DFT results

Compound & Symmetry & System & Theory & Result \\
\hline
NbAs & I41md & (110) surface & r2SCAN+rVV10 & work function φ 4.04 eV \\
CsIn5S8(20-1) slab & #12 & - & r2SCAN+rVV10 & γ_surf 0.41 J/m^2 \\
CrMnSi2 & #4 & - & r2SCAN & heat of formation -0.26 eV/atom \\
Li11Mn13O32 & #12 & - & r2SCAN+U, Reuss's bound at 300 K & B_Reuss at 300 K at the r2SCAN+U level 105.0 GPa \\
Ga5Ni(001) slab & #140 & spin polarisation off & PBEsol & γ_surf 0.96 J/m^2 \\
HoFe3B2 & P6/mmm & - & r2SCAN+rVV10 & heat of formation -0.27 eV/atom \\
SbSe3Sn & #160 & wavelength: 633, thickness: 10 & r2SCAN+rVV10, for the best-conducting or the mean polarisation & photon energy at which the interband ε_2 reaches 1 for the best-conducting or the mean polarization 0.38 eV \\
Fe2Mn13(01-1) slab & #2 & - & r2SCAN & γ_surf 1.68 J/m^2 \\